crystal  case  theory  remark  defect-induced initial-state Hf 4f CLS of a single atom at 2.1 Å from the centre of the defect [eV]  defect-induced initial-state Ti 2p CLS of a single atom at 2.2 Å from the centre of the defect [eV]  defect-induced initial-state Hf 4f CLS of a single atom at 2.3 Å from the centre of the defect [eV]  defect-induced initial-state O 1s CLS of a single atom at 2.5 Å from the centre of the defect [eV]  defect-induced initial-state O 1s CLS of a single atom at 2.6 Å from the centre of the defect [eV]  defect-induced initial-state N 1s CLS of a single atom at 2.8 Å from the centre of the defect [eV]
TiN(001)/m-HfO₂(010)/TiN(001) stack  F on O's site (2.1 Å into the monoclinic HfO2(010) from the electrode's outer plane; nearest its centre are F at 0.0 Å, Hf at 2.1 Å and Ti at 2.2 Å) in a stack  PBEsol on r2SCAN geometries  atoms' shifts narrowly missed their lab check; one small model of the interface; the stack has a lower, rebuilt form; includes a wider rearrangement of the stack; atoms move off their sites  0.60  -0.08  -0.07  -0.12  1.12  0.22